First-principles data

[vdW-DF3-opt2] AgNiSb2 (P-3m1): density of electronic states g(E) within roughly 0.2 eV on either side of the Fermi level = 0.360 states/eV per atom, average vF = 7.406 10⁵ m/s
[HSE06] PdBa2O4 (Cmmm): enthalpy of formation = -1.62 eV per atom
[rVV10] HfTeSe (C2/m), at 2 GPa: calculated Eg = 0.00 eV
[HSE06] germanium (Ge) (Cmcm): density of electronic states g(E) within roughly 0.2 eV on either side of the Fermi level = 0.379 states/eV per atom, average vF = 15.99 10⁵ m/s
[r2SCAN+SOC] Ga2Al3N3P2 (R3m), at 7.5 GPa: density of electronic states g(E) within roughly 0.2 eV on either side of the Fermi level = 0.072 states/eV per atom
[r2SCAN+rVV10] SnSTe (C2/m), +1.6% biaxial strain in the (100) plane, other dimensions held (remark: without LO-TO splitting): top zone-centre optical mode = 277 cm^-1
[r²SCAN] Al2Ga2P3Sb (C2) (remark: without LO-TO splitting): top zone-centre optical mode = 434 cm^-1
[r²SCAN] PtOsCaSi2 (I-4m2) (remark: without LO-TO splitting): top zone-centre optical mode = 444 cm^-1
[r2SCAN+D3(BJ)] Li2H6SO3 (Amm2): mean atomic volume = 8.9 A^3/atom
[LDA] RhAg2CsF6 (R-3): compression modulus = 47 GPa
[SG4] rhombohedral nickel carbide, -1% biaxial strain in the (10-10) plane: mean atomic volume = 9.4 A^3/atom
[HSE06] GaCuRhTi (F-43m), +2.4% biaxial strain in the (111) plane: mean atomic volume = 14.2 A^3/atom
[PET-OMat-S (machine-learned potential)] PbBa2S3 (P-3m1): compression modulus = 44 GPa
[HSE06] stannite HgCu2GeTe4, on the lattice of Cu2HgSnTe4: calculated Eg = 0.20 eV
[PBEsol] ScHf2N (P63/mmc), +1.2% uniaxial strain along [11-20]: mean atomic volume = 17.3 A^3/atom
[PBEsol] ordered MgS0.8Te0.2 (I-4m2): compression modulus = 53 GPa
[PET-OMAD-S (machine-learned potential)] SnPb2S2Te (P-3m1): elastic stiffness constant C44 = 45.76 GPa, ν (Hill average) = 0.282, aggregate compressional wave velocity VP = 3.429 km s⁻¹, polycrystalline transverse sound velocity = 1.890 km s⁻¹, Debye temperature ΘD from the average sound velocity = 208.1 K
[PET-OMAD-S (machine-learned potential)] RhRuTi2 (Fm-3m): mean atomic volume = 14.3 A^3/atom
[PBEsol] HgBeS2 (P-4m2): calculated lowest direct band-gap energy E_dir = 1.055 eV
[AFQMC] ordered CdS0.5Se0.5 (R3m): cohesion energy = 2.741 eV per atom
[SevenNet-0 (machine-learned potential)] Hf2CoP (Amm2): G_VRH = 34.28 GPa, E_VRH = 95.84 GPa, ν (Hill average) = 0.398, aggregate compressional wave velocity VP = 4.205 km s⁻¹, polycrystalline transverse sound velocity = 1.731 km s⁻¹, Debye temperature ΘD from the average sound velocity = 230.4 K
[WC] CoTi2 (I4/mmm): density of electronic states g(E) within roughly 0.2 eV on either side of the Fermi level = 0.942 states/eV per atom, average vF = 2.741 10⁵ m/s, spin polarization near EF = 1.93 %, largest local spin magnetic moment μ_spin = 0.492 μ_B
[PBEsol] ThRbCsGeS4 (P2/m): compression modulus = 43 GPa
[HSE06] Al2PtNb (P4/mmm), -0.75% uniaxial strain along [001]: density of electronic states g(E) within roughly 0.2 eV on either side of the Fermi level = 0.356 states/eV per atom, average vF = 5.404 10⁵ m/s
[r²SCAN] ZnCu2Sc (Fm-3m): crystal density = 6.849 g/cm3, average nearest-neighbor distance = 2.654 Å, lattice parameter a = 6.129 Å, average Cu-site bond length (8 nearest neighbors) = 2.654 Å
[MACE-MPA-0 (machine-learned potential)] CaLaPdAg (F-43m): compression modulus = 48 GPa
[r²SCAN] PdBaTe2O6 (C2/c): hole effective mass (harmonic mean over directions) = 1.790 m_e
[PBEsol] OsNaCsO4 (I-4), -1.5% biaxial strain in the (100) plane (remark: without LO-TO splitting): top zone-centre optical mode = 889 cm^-1
[r²SCAN] AgInGeTe4 (I-4): elastic stiffness constant C33 = 35.39 GPa, elastic stiffness constant C44 = 19.30 GPa, Γ-point frequency of the computational cell's topmost phonon branch = 224.8 cm^-1, ν (Hill average) = 0.289, aggregate compressional wave velocity VP = 2.746 km s⁻¹, polycrystalline transverse sound velocity = 1.496 km s⁻¹
[OFR2] InAu (P4/nmm): mean atomic volume = 21.3 A^3/atom
[TM] TiSSe (R-3m): density of electronic states g(E) within roughly 0.2 eV on either side of the Fermi level = 0.214 states/eV per atom
[HISS] Al4InP2N3 (R3m): calculated lowest direct band-gap energy E_dir = 0.494 eV